Simulation summary

Q: What does LAK give for RhNiCuAl (P4mm)?
A: The density of states within about 0.2 eV of the Fermi level is 0.637 states/eV per atom.

Q: What does WC give for Au3Ag2In2Sb3 (Pm)?
A: The density of states within about 0.2 eV of the Fermi level is 0.344 states/eV per atom.

Q: What does r2SCAN give for FeBaO3 (No. 221) (shear strain of +0.75% between the [001] and [110] directions)?
A: The density of states within about 0.2 eV of the Fermi level is 0.119 states/eV per atom, the spin polarisation near the Fermi level is 81.11 %, the largest spin moment on one atom is 3.288 μB, the energy relative to the unstrained cell is 0.262 meV/atom and the shear stress is 0.927 GPa.

Q: What does WC give for Ga (No. 220)?
A: The density of states within about 0.2 eV of the Fermi level is 0.401 states/eV per atom.

Task: estimate the LDA result for WNbS4 (No. 8).
Answer: density of states within about 0.2 eV of the Fermi level 0.443 states/eV per atom

Q: What does PBE+rVV10L give for ordered Ga0.5Al0.5Bi (No. 160) (remark: doubtful)?
A: The density of states within about 0.2 eV of the Fermi level is 0.060 states/eV per atom.

Q: What does r2SCAN give for an ultrathin sheet of NbSSe?
A: The density of states within about 0.2 eV of the Fermi level is 0.922 states/eV per atom.

Q: What does PBEsol give for SnInAg6 (No. 123) ((001) in-plane biaxial strain of +3%)?
A: The density of states within about 0.2 eV of the Fermi level is 0.315 states/eV per atom.

Task: estimate the PBE result for rock-salt TiC (Fm-3m) (at 3 GPa).
Answer: density of states within about 0.2 eV of the Fermi level 0.148 states/eV per atom

Task: estimate the PBE result for ordered Hf0.5Zr0.5 (No. 65).
Answer: density of states within about 0.2 eV of the Fermi level 1.635 states/eV per atom and mean Fermi velocity 3.519 10⁵ m/s

Task: estimate the PBEsol result for Ni4PdPtFe2 (No. 38) (-1% [001] uniaxial strain).
Answer: density of states within about 0.2 eV of the Fermi level 0.834 states/eV per atom, spin polarisation near the Fermi level -61.61 %, largest spin moment on one atom 2.954 μB, energy relative to the unstrained cell 0.619 meV/atom and uniaxial stress, positive in tension -1.631 GPa

Task: estimate the rSCAN result for NiAu3 (No. 221) (fixed Pt3Ni cell) (remark: doubtful).
Answer: density of states within about 0.2 eV of the Fermi level 0.449 states/eV per atom